Calculated properties

[SbCl(OH)2] in aqueous solution, trigonal pyramidal, singlet
functional: ωB97M-V/SMD//B3LYP-D4 with no outer waters
HOMO energy: -10.356 eV
LUMO energy (may be a diffuse state): 0.586 eV
continuum solvation energy: -78.2 kJ/mol
dipole moment: 3.06 D

chlorine-on-oxygen substitutional defect in InGaZnO4 (amorphous, low density, 4.75 g/cm³), at an O site originally bonded to Ga at 1.88 Å, Zn at 2.01 Å, In at 2.26 Å, In at 2.45 Å, Fermi level at the conduction band minimum, against ½Cl2 and ½O2
functional: HSE06
remark: a learned potential made the glass; not checked against measurements; one site in one model
formation energy (charge +1): 1.93 eV
formation energy (charge -1): 1.75 eV

bare W(110), reaction Hf(OtBu)4 → C16H35HfO4* + H* (by C-H scission; Hf(OtBu)4 = tetrakis(tert-butoxo)hafnium) at a full inhibitor layer of ethanol (bound by EtOH → C2H5O* + ½ H2; 6.7 per nm²), 1.48 nm² cell
functional: r²SCAN+rVV10
remark: an unconfirmed saddle
Bader charge of the reacting W atom at the transition state: 0.14 e
Bader charge of the reacting C atom at the transition state: -0.13 e
Bader charge of the reacting H atom at the transition state: -0.30 e

Ge (Fd-3m), recoiling Ge atom, bonded to 4 Ge, 144-atom cell at 0 K, kicked along [0.69 1 -0.38], 54° from pointing at a bonded neighbour, on a line that passes 1.3 Å from the Ge atom 4.5 Å ahead
functional: r²SCAN molecular dynamics
remark: not checked against measurements
energy stored in the relaxed damage (after a recoil of 29.7 eV): 6.25 eV

scandium-doped Hf0.5Zr0.5O2 in the polar Pca2_1 phase, Sc on 6.25% of cation sites with compensating V_O on 1.56% of O sites, (111) film at +1% biaxial strain, one quasi-random Hf15Zr15Sc2O63 cell, lowest unconstrained path found for polarization reversal in 32 formula units
functional: HSE06 on r²SCAN+rVV10 geometries
computed band gap (at the transition state): 5.53 eV

parallel bilayer of MgCl2 on H-MoTe2 with its upper layer shifted 5/12 of the cell's long diagonal from AbA AbC stacking, sites lettered from the bottom, anions in capitals, strained to a common lattice, AbA BcA is at 1/3
functional: r²SCAN+rVV10
remark: not checked against measurements
energy relative to AbA BcA stacking: 6.52 meV per unit cell
interlayer spacing between the facing atomic planes: 3.511 Å
electrostatic potential step (vacuum above minus below): 153.3 mV

wurtzite AlN with compensating vacancies on 4.17% of the cation sites and compensating vacancies on 4.17% of the N sites, stress-free, Al46N46 cell
functional: PBEsol
static permittivity perpendicular to c (at fixed strain): 8.13
static permittivity along c (at fixed strain): 10.54

CH2CH* dissociation to CH2C* + H* at the (0001) surface of ruthenium
functional: optB88-vdW//rev-vdW-DF2
remark: not checked against measurements
reaction energy (each species adsorbed separately): -0.50 eV

amorphous indium gallium zinc oxide (In:Ga:Zn = 2:2:1 in atomic ratio) with interstitial hydrogen, mean over samples
functional: HSE06 + transition-state theory with r²SCAN prefactors
remark: a learned potential made the glass; the activation energy is too high, to judge by measurements
log10 of the defect's diffusivity in cm²/s (at 100 °C, Fermi level at the conduction band minimum, with trapping at charge -1): -18.4
log10 of the defect's diffusivity in cm²/s (at 200 °C, Fermi level at the conduction band minimum, with trapping at charge -1): -14.8
log10 of the defect's diffusivity in cm²/s (at 300 °C, Fermi level at the conduction band minimum, with trapping at charge -1): -12.5
log10 of the defect's diffusivity in cm²/s (at 400 °C, Fermi level at the conduction band minimum, with trapping at charge -1): -10.8

gas-phase reaction Al(CH3CH(CH2)CH3)2F → Al(CH3CH(CH2)CH3)2 + F
functional: r²SCAN-D4//PBE0-D3(BJ)
remark: not checked against measurements
reaction enthalpy at 298 K: 656.0 kJ/mol

gas-phase reaction InMe3 + NH3 → InMe2(NH2) + CH4
functional: PBE0-D3(BJ)
magnitude of the transition state's imaginary frequency: 1509 cm-1
N-H distance in the transition state (breaking bond): 1.328 Å
In-C distance in the transition state (breaking bond): 2.485 Å
C-H distance in the transition state (forming bond): 1.419 Å
In-N distance in the transition state (forming bond): 2.206 Å

removal of one fluorine atom from an isolated PF2 molecule to leave PF
functional: B2GP-PLYP-D3(BJ)//ωB97X-D3(BJ)
remark: not checked against measurements
bond dissociation energy at 0 K: 5.05 eV